{"formula": "Al(CH3CH(CH2)CH3)2(acac)* → Al(CH3CH(CH2)CH3)2* + acac* on the Al/Ir-terminated IrAl(110) surface", "case": "acac: acetylacetonate", "xc": "harmonic transition-state theory on RPBE//rev-vdW-DF2", "remark": "an earlier saddle may be higher; no saddle, and the path may rise further; the reactant is unbound in this method, so this means little", "log10 of the forward rate constant in s⁻¹ (200 °C)": 3.5, "log10 of the forward rate constant in s⁻¹ (300 °C)": 5.1, "log10 of the forward rate constant in s⁻¹ (400 °C)": 6.2}
{"formula": "reaction Al(dmap)(CH3)2* → Al(CH3)2* + dmap* on Al-terminated θ-CuAl2(001)", "case": "dmap: 1-dimethylamino-2-propoxide", "xc": "harmonic transition-state theory on r2SCAN+rVV10//rev-vdW-DF2", "remark": "the same calculation in rev-vdW-DF2 missed its lab check on barriers", "log10 of the forward rate constant in s⁻¹ (200 °C)": 3.8, "log10 of the forward rate constant in s⁻¹ (300 °C)": 5.2, "log10 of the forward rate constant in s⁻¹ (400 °C)": 6.3, "log10 of the backward rate constant in s⁻¹ (300 °C, per site at unit coverages)": 5.6, "log10 of the reaction probability per collision from the gas (300 °C)": 0.0}
{"formula": "SiC(a) → C(a) + Si(a) step on a RuAl(100) slab with Al termination", "xc": "harmonic transition-state theory on RPBE//rev-vdW-DF2", "log10 of the forward rate constant in s⁻¹ (200 °C)": 5.5, "log10 of the forward rate constant in s⁻¹ (300 °C)": 6.8, "log10 of the forward rate constant in s⁻¹ (400 °C)": 7.8, "log10 of the backward rate constant in s⁻¹ (300 °C, per site at unit coverages)": 6.1}
{"formula": "reaction Ru(CH3C(O)CHC(CH2)O)(acac)(CO)2* → Ru(acac)(CO)2* + CH3C(O)CHC(CH2)O* on Ru(0001) precovered with 15.7 Si per nm²", "case": "1.59 nm² cell, acac: acetylacetonate", "xc": "harmonic transition-state theory on rev-vdW-DF2", "remark": "this method missed its lab check on clean surfaces' barriers; an adsorbed state may be short-lived; the search may have missed a lower arrangement of the layer; the barrier may be far too high, as the top wasn't joined to the reactant; no saddle, as the path falls straight to the products; further bonds break past the saddle", "log10 of the forward rate constant in s⁻¹ (200 °C)": 7.2, "log10 of the forward rate constant in s⁻¹ (300 °C)": 8.0, "log10 of the forward rate constant in s⁻¹ (400 °C)": 8.5}
{"formula": "reaction Ni(CO)3* → Ni(CO)2* + CO* on Al/Ni-terminated NiAl(110) precovered with 5.3 Al(CH3) per nm²", "case": "surface cell area 0.94 nm²", "xc": "harmonic transition-state theory on RPBE//rev-vdW-DF2", "remark": "the barrier may be too low, as DFT didn't follow the whole path", "log10 of the forward rate constant in s⁻¹ (200 °C)": 10.0, "log10 of the forward rate constant in s⁻¹ (300 °C)": 10.5, "log10 of the forward rate constant in s⁻¹ (400 °C)": 10.9, "log10 of the backward rate constant in s⁻¹ (300 °C, per site at unit coverages)": 0.3}
{"formula": "ligand-dissociation step Cu(CH3N(CH3)CH2C(CH3)O)* ⟶ Cu* + CH3N(CH3)CH2C(CH3)O* at the Cu(111) surface", "xc": "harmonic transition-state theory on r2SCAN+rVV10//rev-vdW-DF2", "remark": "the same calculation in rev-vdW-DF2 missed its lab check on barriers; DFT didn't follow the whole path", "log10 of the forward rate constant in s⁻¹ (200 °C)": 5.0, "log10 of the forward rate constant in s⁻¹ (300 °C)": 6.4, "log10 of the forward rate constant in s⁻¹ (400 °C)": 7.4, "log10 of the backward rate constant in s⁻¹ (300 °C, per site at unit coverages)": 12.0}
{"formula": "the reaction SiN(C(CH3)(NCH3))(CH3)* → Me-amd* + Si* on Co/Si-terminated CoSi(100)", "case": "Me-amd: N,N'-dimethylacetamidinate", "xc": "harmonic transition-state theory on r2SCAN+rVV10//rev-vdW-DF2", "remark": "the same calculation in rev-vdW-DF2 missed its lab check on barriers; no saddle, as the path falls straight to the products; the slab's lower magnetic state isn't used", "log10 of the forward rate constant in s⁻¹ (200 °C)": 12.2, "log10 of the forward rate constant in s⁻¹ (300 °C)": 12.4, "log10 of the forward rate constant in s⁻¹ (400 °C)": 12.5, "log10 of the backward rate constant in s⁻¹ (300 °C, per site at unit coverages)": 6.5}
{"formula": "reaction Ir(EtCp)(chd)* → Ir(EtCp)* + chd* on Ir(111) precovered with 1.2 (EtCp) per nm²", "case": "1.61 nm² cell, chd: 1,3-cyclohexadiene", "xc": "harmonic transition-state theory on optB88-vdW//rev-vdW-DF2", "remark": "the same calculation in rev-vdW-DF2 missed its lab check on clean surfaces' barriers; may be too fast, as any rise to the separated fragments isn't counted", "log10 of the forward rate constant in s⁻¹ (200 °C)": -16.1, "log10 of the forward rate constant in s⁻¹ (300 °C)": -11.3, "log10 of the forward rate constant in s⁻¹ (400 °C)": -7.9, "log10 of the reaction probability per collision from the gas (300 °C, if the layer doesn't block it)": -18.7}
{"formula": "the reaction SiICH3* → CH3* + SiI* on Si-terminated PtSi(011) (axes b < a < c)", "xc": "harmonic transition-state theory on optB88-vdW//rev-vdW-DF2", "remark": "the same calculation in rev-vdW-DF2 missed its lab check on barriers", "log10 of the forward rate constant in s⁻¹ (200 °C)": 0.3, "log10 of the forward rate constant in s⁻¹ (300 °C)": 2.4, "log10 of the forward rate constant in s⁻¹ (400 °C)": 4.0, "log10 of the backward rate constant in s⁻¹ (300 °C, per site at unit coverages)": -2.0}
{"formula": "decomposition of surface-bound CH2NH to surface-bound CH2N and hydrogen adatom on W(110)", "xc": "harmonic transition-state theory on optB88-vdW//rev-vdW-DF2", "remark": "the same calculation in rev-vdW-DF2 missed its lab check on barriers", "log10 of the forward rate constant in s⁻¹ (200 °C)": 3.9, "log10 of the forward rate constant in s⁻¹ (300 °C)": 5.5, "log10 of the forward rate constant in s⁻¹ (400 °C)": 6.7, "log10 of the backward rate constant in s⁻¹ (300 °C, per site at unit coverages)": -1.0, "log10 of the reaction probability per collision from the gas (300 °C)": 0.0}
{"formula": "elementary step Ti(NH2)F4* + H* → Ti(NH2)F3* + HF* on N/Ti-terminated TiN(100)", "xc": "harmonic transition-state theory on RPBE//rev-vdW-DF2", "remark": "a reactant or product has no intact minimum", "log10 of the forward rate constant in s⁻¹ (200 °C, per site at unit coverages)": -3.1, "log10 of the forward rate constant in s⁻¹ (300 °C, per site at unit coverages)": -0.2, "log10 of the forward rate constant in s⁻¹ (400 °C, per site at unit coverages)": 1.8}
{"formula": "splitting of Pt(CH3)2* into co-products Pt(CH3)* and CH3* on the (111) face of platinum", "xc": "harmonic transition-state theory on r2SCAN+rVV10//rev-vdW-DF2", "remark": "the same calculation in rev-vdW-DF2 missed its lab check on barriers; no saddle, as the path falls straight to the products", "log10 of the forward rate constant in s⁻¹ (200 °C)": 9.2, "log10 of the forward rate constant in s⁻¹ (300 °C)": 9.8, "log10 of the forward rate constant in s⁻¹ (400 °C)": 10.2, "log10 of the backward rate constant in s⁻¹ (300 °C, per site at unit coverages)": 8.5}